## the gas-phase reaction ZnMe(CH2tBu) → ZnMe + CH2tBu
ωB97M-V//PBE0-D3(BJ) results
remark: this method missed its lab check
ΔH_diss(298 K) of the bond: 295.2 kJ/mol
ΔrG (298 K, 1 bar): 245 kJ/mol
ΔrG (500 K, 1 bar): 208 kJ/mol
ΔrG (700 K, 1 bar): 171 kJ/mol